Calculations on Li4BaBiSb in P2/m with DFT-PBEsol yield a mean distance from Bi to its 7 nearest neighbours of 2.921 Å and a mean distance from Sb to its 7 nearest neighbours of 2.882 Å.